We ran GGA-PBEsol on Sc-doped wurtzite GaN with Sc on 16.7% of cation sites ((0001) film at +1% biaxial strain, one quasi-random Ga40Sc8N48 cell) (remark: not checked against measurements) and found that its electromechanical coupling kt² is 5.9 %.